Calculated properties

BaPdSn (Pnma, #62) by r2SCAN -> rms electron velocity at the Fermi level 4.84 10⁵ m/s, a-axis plasma frequency 2.33 eV, ħω_p,b 2.65 eV, plasma energy along the c direction 2.34 eV
orthorhombic perovskite AlO3Sc by r2SCAN -> maximum directional lattice thermal conductivity at room temperature from the Boltzmann transport equation with r2SCAN 12.66 W/(m·K)
As2CuGa3Te2 (P-4m2, #115) by HSE06 with spin-orbit coupling where it matters, over all directions -> average electron effective mass 0.11 m_0
GaGeO3(1 1 -1) surface (C2/c, #15) by r2SCAN -> surface energy γ 0.20 J m⁻²
PPt5Zn(1 1 1) surface (P4/mmm, #123) by r2SCAN -> E_vac − EF 5.25 eV
Bi4Mn3O12Sc (C2, #5) by HSE06 -> calculated minimum direct energy gap 2.37 eV
BaDy4O8Sr(0 1 0) surface (Pmc2_1, #26) by r2SCAN -> surface energy γ 0.95 J m⁻²
Zr5O2N (C2/c), (11-2) surface by r2SCAN -> surface energy γ 1.83 J m⁻²